[r²SCAN] Fe₂Rh [I4/mmm, No. 139]: interband ε2 (3 eV) = 19, interband ε2 (5 eV) = 6.9
[r2SCAN+U] NiO₁₂P₄Zn [C2/c, No. 15]: elastic constant (C44) = 60.6 GPa, elastic constant (C55) = 42.3 GPa, elastic constant (C66) = 47.2 GPa, elastic constant (C15) = 0.6 GPa, elastic constant (C25) = -2.1 GPa, elastic constant (C35) = 1.5 GPa
[HSE06 + spin-orbit coupling] As₂GeZn [P4̄m2, No. 115]: mean electron mass = 0.14 electron masses
[r²SCAN] Tm2Co7B3 [P6/mmm]: energy of formation = -0.37 eV per atom
[r²SCAN] F₈GaHgNa₂ [Cmmm, No. 65]: electrons per atom (filled shells, Hg 5d) = 9.5, band centre from the valence band top (filled shells, Hg 5d) = -4.68 eV, electrons per atom (filled shells, Ga 4s) = 0.4, band centre from the valence band top (filled shells, Ga 4s) = -4.91 eV, electrons per atom (filled shells, Ga 4p) = 0.5, band centre from the valence band top (filled shells, Ga 4p) = -2.82 eV
[r2SCAN+U+rVV10 shifted to the HSE06 gap] Mn(SO₄)₂·2H₂O [P1̄, No. 2]: refractive index at long wavelengths = 1.88, electronic permittivity = 3.55, refractive index at 589 nm = 1.98, birefringence at long wavelengths = 0.249, birefringence at 589 nm = 0.353, Abbe number = 9.7
[r2SCAN+U] K4Co3F12 [C2/m]: hole mass (along a) = 20 m_e, hole mass (along b) = 28 m_e
[r²SCAN] Mn₈TiZr₃ [P1, No. 1]: elastic constant (C11) = 178 GPa, elastic constant (C12) = 39.3 GPa, elastic constant (C13) = 30.5 GPa, elastic constant (C22) = 183 GPa, elastic constant (C23) = 23.9 GPa, elastic constant (C33) = 179 GPa
[r²SCAN] Sb₂Sc₂YZr [I4mm, No. 107]: states at the Fermi level per eV per atom of its element (Y 4d) = 0.62, states at the Fermi level per eV per atom of its element (Sc 3d) = 1.24, states at the Fermi level per eV per atom of its element (Zr 4d) = 1.16, states at the Fermi level per eV per atom of its element (Sb 5s) = 0.006, states at the Fermi level per eV per atom of its element (Sb 5p) = 0.062
[r²SCAN] B₂BeRh₅Sc₂ [P4/mbm, No. 127]: volume = 12.5 Å³ per atom
[r²SCAN] AlBi₂O₆Sc [P2₁/c, No. 14]: elastic constant (C11) = 273 GPa, elastic constant (C12) = 157 GPa, elastic constant (C13) = 134 GPa, elastic constant (C22) = 246 GPa, elastic constant (C23) = 120 GPa, elastic constant (C33) = 292 GPa
[r²SCAN] Al₂MgPt [Cmcm, No. 63]: plasma frequency = 6.10 eV, rms Fermi velocity = 8.75 ×10⁵ m/s, resistivity times mean free path = 12.3 ×10⁻¹⁶ Ω m², lowest plasma frequency = 4.30 eV, highest plasma frequency = 7.03 eV, resistivity times mean free path along best axis = 9.67 ×10⁻¹⁶ Ω m²